Formula, Space group, Theory, Result
K2Cd2O3, P21/c, DFT (r2SCAN), modulus of rigidity (G) 18 GPa; elastic modulus 48 GPa
(1 1 0) LiAg26F27 surface, Fm-3m, DFT (r2SCAN), specific surface energy 0.49 J m-2
Tl6Si2O7, P-3, DFT (r2SCAN), electronic contribution to the dielectric constant from r2SCAN 4.69
CaMgTi2O6, R3, hybrid DFT (HSE06), V/N 11.0 Å^3/atom